Q: What does PBEsol+D3(BJ) give for Ti2O3(0001) in R-3c (t_film = 11.5 Å)?
A: The DOS within ~0.2 eV of E_F is 0.859 states/eV per atom.

Task: estimate the DFT-PBE result for PtSn4(0 0 1) in Ccce (t_film = 6.5 Å).
Answer: DOS within ~0.2 eV of E_F 0.529 states/eV per atom

Q: What does DFT-PBEsol give for B1 ScSe(0 0 1) (t_film = 21.6 Å)?
A: The work function φ is 3.20 eV.

Q: What does DFT-PBE give for SrFe2As2 in I4/mmm (remark: doubtful)?
A: The DOS within ~0.4 eV of E_F is 0.774 states/eV per atom.

Q: What does PBE+D3(BJ) give for a two-dimensional (2D) nanosheet of SbAsP2 in P1 (thickness of 4 layers)?
A: The average distance from each atom to its closest neighbor is 2.427 angstrom, the height difference Δz between the highest and lowest atoms is 19.15 angstrom and the mean spacing of neighbouring layers is 5.481 angstrom.

Q: What does DFT-PBEsol give for the (11-20) surface of SnSiGe2 in R3m (8.2 Å film, hydrogen-capped)?
A: The computed bandgap energy is 1.00 eV.

Q: What does DFT-PBE give for Ba3SrTaNbO9 in P3m1?
A: The atomic volume is 16.1 A^3/atom.

Q: What does r2SCAN+SOC give for Sb_Nb (next to 2 C and 4 N) in Nb2WCN2 in Amm2 (1 out of 10)?
A: The DOS within ~0.4 eV of E_F is 0.118 states/eV per atom.

Task: estimate the r2SCAN+SOC result for HfTa2C3 in I4/mmm.
Answer: atomic volume 11.5 A^3/atom

Task: estimate the DFT (LDA) result for a two-dimensional (2D) nanosheet of α-SnO (1-layer slab).
Answer: ΔE_f -1.40 eV/atom

Q: What does DFT-PBEsol give for BaSrBi(1 0 0) in I4/mmm (t_film = 5.1 Å)?
A: The surface energy γ is 0.35 J m-2.

Q: What does DFT-PBEsol give for Se_C (site 1 of 2) in Ta6C2N in P312 (1 out of 6)?
A: The DOS within ~0.4 eV of E_F is 0.359 states/eV per atom.

Task: estimate the DFT-PBEsol result for a (110)-oriented slab of AgCuAl2 (roughly 8 Å in thickness, outermost Ag sites occupied by Pd) (remark: doubtful).
Answer: DOS within ~0.2 eV of E_F 0.324 states/eV per atom

Q: What does PET-OMat-S+D3(BJ) (machine-learned potential) give for neutral V_P in ordered InP0.5Sb0.5 in P3m1 (relative to the pure elements, supercell of 36 atoms)?
A: The formation energy E_f is 1.68 eV.

Q: What does DFT-PBEsol give for the (10-10) surface of TaN in P-62m (12.0 Å film)?
A: The surface energy γ is 3.00 J m-2.

Task: estimate the DFT-PBEsol result for HfSiC2(11-20) in R3m (t_film = 8.2 Å).
Answer: average distance from each atom to its closest neighbor 1.932 angstrom, extent of the slab's atomic coordinates along the surface normal 6.918 angstrom and shortest interatomic distance d_min 1.813 angstrom